First-principles data

We ran LAK on SrPd2Bi2 [P4/nmm] (cell and coordinates from the r²SCAN meta-GGA) (remark: without dispersion, so weakly bound layers or chains may lie too far apart) and found that its product of bulk resistivity and electron mean free path for current along a, with constant mean free path is 15.0 ×10⁻¹⁶ Ω m², its (ρ₀λ)_c, constant mean free path is 54.7 ×10⁻¹⁶ Ω m² and its ρλ product (constant mean free path, from the direction-averaged conductivity) is 19.8 ×10⁻¹⁶ Ω m². We ran TASK on scandium monogermanide (ScGe) [Cmcm] (remark: not checked against measurements) and found that its product of bulk resistivity and electron mean free path for current along a, with constant mean free path is 49.6 ×10⁻¹⁶ Ω m², its product of bulk resistivity and electron mean free path for current along b, with constant mean free path is 30.6 ×10⁻¹⁶ Ω m², its (ρ₀λ)_c, constant mean free path is 7.47 ×10⁻¹⁶ Ω m² and its orientation-averaged ρ₀λ figure of merit in the constant-mean-free-path approximation is 16.1 ×10⁻¹⁶ Ω m². We ran HSE06 on La7Ni3 [P63mc] (cell and coordinates from the r²SCAN meta-GGA) and found that its product of bulk resistivity and electron mean free path for current along a, with constant mean free path is 35.5 ×10⁻¹⁶ Ω m², its (ρ₀λ)_c, constant mean free path is 26.1 ×10⁻¹⁶ Ω m² and its ρλ product (constant mean free path, from the direction-averaged conductivity) is 31.7 ×10⁻¹⁶ Ω m². When Mg2Ir5SiB2 [P4/mbm] (r2SCAN structure) is calculated with HSE06, the product of bulk resistivity and electron mean free path for current along a, with constant mean free path is 37.1 ×10⁻¹⁶ Ω m², the (ρ₀λ)_c, constant mean free path is 16.7 ×10⁻¹⁶ Ω m² and the ρλ product (constant mean free path, from the direction-averaged conductivity) is 26.3 ×10⁻¹⁶ Ω m².